DFT results

rock-salt CaS, +1.5% biaxial strain parallel to (001), zero out-of-plane strain
functional: WC
remark: doubtful
electron effective mass: 0.43 electron masses

Mg2CdHgTe4 (space group Cm)
functional: DFT (PBEsol)
electron effective mass: 0.10 electron masses